First-principles data

Sn4SiCGe4 [P1, no. 1] by HSE06 (remark: doubtful: it includes the strain energy of another functional's geometry) -> energy of mixing from Si5CGe4 and Sn5CGe4 in the I-4 structure 5.099 meV/atom